Simulation summary

## As$_{8}$Hf$_{3}$Y$_{5}$ (R$\bar{3}$m, no. 166)
TPSS results
density of electronic states g(E) within roughly 0.4 eV on either side of the Fermi level: 0.309 states/eV per atom

## GaAl4N5 (I-4), (100) surface, 3.5 Å film
r2SCAN results
VBM depth below vacuum: 5.65 eV

## Ba8Au5Ag (I-4), neutral Ba vacancy (next to 1 Ag and 2 Au), 28-atom cell
r2SCAN results
average outward displacement of the defect's nearest neighbors: 0.301 Å
maximum atomic displacement in the host lattice: 0.713 Å

## Zr3NbC2N2 (R-3m)
HSE06 results
density of electronic states g(E) within roughly 0.2 eV on either side of the Fermi level: 0.276 states/eV per atom

## Fe$_{4}$MnNi$_{5}$(110) surface (P4/m, no. 83), film thickness 11.7 Å
r²SCAN+rVV10 results
work function: 4.22 eV

## ordered PbS$_{0.25}$Te$_{0.75}$ (C2/m, no. 12)
WC results
remark: doubtful: it includes the strain energy of another functional's geometry
E$_{form}$: -0.39 eV/atom

## IScTe, bismuth on the tellurium site in a sheet, site fraction 1/12
r2SCAN results
a: 4.068 Å
b-axis length: 5.847 Å
thickness excluding van der Waals radii: 6.472 Å
⟨d⟩ from the doped site to its 4 NNs: 2.995 Å
change in the in-plane area per atom: -0.855 %

## Co$_{3}$VZr$_{2}$ (R$\bar{3}$m, no. 166)
PET-OMat-S (machine-learned potential) results
elastic modulus C$_{44}$: 51.52 GPa
Poisson's ratio ν$_{H}$ in the Hill approximation: 0.311
longitudinal wave speed c$_{L}$ in a polycrystal: 5.690 km s⁻¹
v$_{t}$ (polycrystal): 2.982 km s⁻¹
Debye temperature from elastic wave velocities: 408.9 K